Calculated properties

Calculations on VNbHf$_{2}$O$_{8}$ (Cmm2) with GGA-PBEsol yield a unit cell dimension a of 6.676 angstrom, a lattice parameter b of 6.717 angstrom, a lattice parameter c of 6.210 angstrom, a ρ$_{calc}$ of 7.499 g/cm3, an average distance from each atom to its closest neighbor of 1.997 angstrom and a shortest O–X distance (X in the first shell) of 1.939 angstrom.
Calculations on titania (TiO$_{2}$) (P3$_{2}$21) with GGA-PBE yield a theoretical smallest direct gap of 3.400 eV. In the lab, TiO2 (anatase, I41/amd) shows a smallest direct gap of 3.5 eV.
With rev-vdW-DF2, we obtain for PtZrSe$_{4}$ (P2/m) a G$_{H}$ of 19.70 GPa, an isotropic Young's modulus in the Voigt–Reuss–Hill (VRH) scheme of 49.81 GPa and a VRH Poisson's ratio of 0.264.
With B3LYP, we obtain for zinc-blende gallium(III) arsenide (F-43m) a theoretical smallest direct gap of 1.462 eV. Experimentally, it has a band gap of 1.43 eV (bulk).
Calculations on ZnCdMg$_{2}$O$_{4}$ (Pm) (+3.38% shear deformation between [001] and [010]) with AM05 yield an E$_{strained}$ − E$_{unstrained}$ of 1.387 meV atom⁻¹ and a shear stress component of 1.000 GPa.
Calculations on perovskite potassium magnesium trifluoride (Pm-3m) with GGA-PBEsol yield a VRH Poisson's ratio of 0.235, a polycrystalline longitudinal elastic wave velocity v$_{l}$ of 6.574 km/s, an isotropic aggregate V$_{S}$ of 3.867 km/s and a Debye temperature from elastic wave velocities of 546.6 K. As measured, it has a Poisson's ratio of 0.233 (cubic perovskite, 293 K, Hill average of single-crystal elastic constants, ultrasonic pulse), a longitudinal speed of sound of 6.62 km/s (perovskite structure, polycrystal), a transverse speed of sound of 3.934 km/s (perovskite, single crystal, 293 K, Hill average of single-crystal constants, ultrasonic pulse) and a Debye temperature of 557 K (perovskite, single crystal, 298 K, from elastic constants, from Hill average velocities, ultrasonic pulse).
With GGA-PBEsol, we obtain for GeBiTe$_{2}$ (C2/m) a density of states within about 0.4 eV of the Fermi energy of 0.458 states/eV per atom and a configurational energy (R-3m ordering taken as zero) of 23.84 meV atom⁻¹.
With r²SCAN, we obtain for In2GaAlSb4 (P-4m2) (+3% uniaxial strain along [001]) an atomic volume of 32.4 A^3/atom.
Calculations on willemite-II silicon nitride (+1.5% strain along [111], no Poisson relaxation) with GGA-PBEsol (remark: doubtful: the k-points may have missed a band edge, or a crossing of bands) yield a m$_{e}$* of 0.70 m_e. In experiments on Si3N4 (amorphous), the electron mass is 0.5 m_e (film, approximate value).
Calculations on V$_{3}$YBa$_{2}$O$_{8}$ (Cmmm) with PBE+U yield an atomic volume of 13.6 A^3/atom.
Calculations on Al$_{3}$PAs$_{2}$ (P3m1) with PET-OMat-S (machine-learned potential) yield a G$_{H}$ of 41.88 GPa, an isotropic Young's modulus in the Voigt–Reuss–Hill (VRH) scheme of 105.2 GPa, a C11 of 134.9 GPa, a C12 of 44.24 GPa, a C13 of 35.83 GPa and a C33 of 145.8 GPa.
With EAM (force field), we obtain for AlNi$_{2}$ (P-3m1) (+4.5% strain applied along the [11-20] axis) an atomic volume of 11.1 A^3/atom.